1. zircon-type ZrSiO<sub>4</sub>, (P<sub>Si</sub> + V<sub>Si</sub>) complex, charge -3, Cs symmetry, local vibrational mode: the only one: RPBE at r2SCAN's lattice (remark: its lab check passed, but had no case like this; may lie within the host's longitudinal optical band) harmonic wavenumber 1119 cm-1
2. α-quartz germania (space group P3<sub>1</sub>21), Ti<sub>Ge</sub>, charge +1, spin 1/2, about C1 symmetry, nucleus: Ge with 4 O at 1.73 to 1.75 Å, 3.64 Å from the atom with the most spin: DD-PBE0 on HSE06 geometries (remark: a lower, rearranged state exists; the isotropic part lacks core polarization) isotropic ⁷³Ge hyperfine coupling a 0.84 MHz, axial ⁷³Ge hyperfine coupling b (A∥ = a + 2b) -0.05 MHz
3. amorphous In-Ga oxide (In:Ga = 1:1), In atom (bonded to 5 O at 2.08 to 2.26 Å) (the higher in coupling of 2 such), defect-free, quenched sample 8: r2SCAN meta-GGA (remark: such values missed their lab check, which had only other elements; a learned potential made the glass) quadrupole coupling C_Q of ¹¹⁵In 241 MHz, field-gradient asymmetry η 0.62
4. product-side complex on the gas-phase ligand-exchange pathway from WH<sub>3</sub>F<sub>3</sub> + AlH<sub>3</sub> to WH<sub>4</sub>F<sub>2</sub> + AlH<sub>2</sub>F, singlet state: ωB97X-D3(BJ) entropy at 298 K and 1 bar relative to the separated reactants -149.6 J/(mol K), W-Al distance (additional bond between the two reactants) 2.90 Å, W-Al Mayer bond order (additional bond between the two reactants) 0.23, W-H distance (additional bond between the two reactants) 1.76 Å, W-H Mayer bond order (additional bond between the two reactants) 0.62, F-Al distance (additional bond between the two reactants) 1.72 Å